Computed values

crystal & space group & case & method & remark & result & experiment \\
\hline
GeSSe & P3m1, trigonal & free-standing 2D crystal, 3 layers & CHGNet 0.3.0+D3(BJ) (machine-learned potential) & - & cleaving energy 0.4 J/m2 & - \\
HfSiO4 & Cmmm, orthorhombic & (010) surface plane, 9.8 Å film & HSE06@PBE & - & conduction band minimum below the vacuum level 5.2 eV & - \\
Mo6C5 & C2/m, monoclinic & - & PET-OMAD-S (machine-learned potential) & - & E_f -0.1 eV per atom & - \\
ε-InSe & P-6m2, hexagonal & Se_In⁰ defect (site 2 of 2), under +2% of biaxial strain in the (0001) plane, 32-atom cell & PBE+D3(BJ) & - & mean outward NN displacement Δr around the defect 0.009 angstrom; maximum host-atom displacement 0.440 angstrom & - \\
zinc-blende GaAs & F-43m, cubic & (110) surface plane, 10.0 Å film & MACE-MPA-0 (machine-learned potential) & - & surface formation energy 0.6 J/m2 & surface energy 0.73 J/m² (single crystal, (110) face, indentation bend fracture) \\
HfZr & C2/m & - & revTPSS & - & density of states within about 0.4 eV of the Fermi energy 0.998 states/eV per atom & - \\
Cu5Ag3 & I4/mmm & - & EAM (force field) & - & V/N 14 Å³/atom & - \\
Ga5PAs2Sb2 & Imm2, orthorhombic & - & GGA-PBE & - & softest optical mode frequency at q = 0 (negative if unstable) 51.07 1/cm & - \\
CdSnAs2 & R-3m, rhombohedral & Zn_Cd defect, 1 in 7 & GGA-PBEsol & - & cell length a 3.975 angstrom; cell length c 19.23 angstrom; doped-site bond distance d_avg, averaged over the 6 nearest neighbours 2.681 angstrom; change in cell volume per atom -1.225 % & - \\
rock-salt RbBr & - & (110) surface plane, 14.5 Å film & GGA-PBEsol & - & calculated direct band gap 3.792 eV & bulk RbBr (rocksalt, Fm-3m): band gap 7.4 eV \\
Ga3P2As & P3m1, trigonal & (11-20) surface plane, 5.8 Å film & DFT-LDA & - & conduction band minimum below the vacuum level 5.1 eV & - \\
Cs6OBr4 & R-3c, rhombohedral & - & GGA-PBEsol & - & density ρ 4.127 g/cm³; mean nearest-neighbour distance 3.119 angstrom; cell length a 13.55 angstrom; cell length c 17.20 angstrom; average distance between Br and its 6 nearest neighbours 3.629 angstrom & - \\
NiP & Pbca, orthorhombic & (010) surface plane, 3.4 Å film & GGA-PBEsol & - & density of states within about 0.4 eV of the Fermi energy 0.498 states/eV per atom & - \\
CoPtNi & P2/m, monoclinic & - & PET-OMat-S (machine-learned potential) & without LO-TO splitting & top zone-centre optical mode 258 1/cm & - \\
HfTiB4 & P6/mmm, hexagonal & Nb_Ti defect, 1 in 4 & GGA-PBEsol & - & density of states within about 0.4 eV of the Fermi energy 0.157 states/eV per atom & - \\
In2AlP2As & P3m1, trigonal & (11-20) surface plane, 4.2 Å film & DFT-LDA & doubtful: it includes the strain energy of another functional's geometry & surface formation energy 0.6 J/m2 & - \\